First-principles data

In2WO3 [R-3] was studied in r2SCAN, where its E_form equals -1.46 eV/atom. Cu₅RuO₄ [P4/mmm, tetragonal] was studied in r2SCAN, where its calculated band-gap energy equals 0.00 eV. Within r2SCAN, Co4Ni [I4/m] is found to have a calculated band-gap energy of 0.00 eV. Within r2SCAN, NdFeC2 [Cc] is found to have a spin polarisation of the current along its most favourable direction of 34 %, a max. AM spin splitting of 0.84 eV, an average AM spin splitting of 0.170 eV and a stabilization energy of the best altermagnetic state over the best non-altermagnetic state of 11.2 meV per magnetic atom. tetragonal BaC₂ [I4/mmm, tetragonal] was studied in r2SCAN+rVV10, where its cell volume per atom equals 22.8 A^3/atom. ZrSnGe [P4/mmm, tetragonal] was studied in r2SCAN, where its E_form equals -0.31 eV/atom. The (321) surface of Cs₂AgI [Fm-3m, cubic] was studied in r2SCAN, where its γ_surf equals 0.15 J m-2. FePt2Cu [P4/mmm] was studied in r2SCAN, where its E_form equals -0.31 eV/atom. Within r2SCAN, InSnTe [R-3m, rhombohedral] is found to have a magnetization M of 0.00 μB/atom. Within r2SCAN+rVV10, ordered In₀.₅Ga₀.₅O [Amm2, orthorhombic] is found to have a calculated band-gap energy of 0.00 eV. CoCu2GeAs3 [P2/c] was studied in r2SCAN+rVV10, where its cell volume per atom equals 16.4 A^3/atom. Within r2SCAN+rVV10, LaTm4OsTe4 [I4/mmm] is found to have a cell volume per atom of 27.5 A^3/atom.